| crystal | space group | system | method | result |
|---|---|---|---|---|
| Mg2Ag3Cd3 | P-6m2 | -1.6% uniaxial strain along [1-100] | LDA | calculated band gap Eg 0.00 eV |
| Sc4AsP3S8Se8 | C2 | - | r²SCAN | Sc-site bond length averaged over the 4 nearest neighbours 2.631 Å |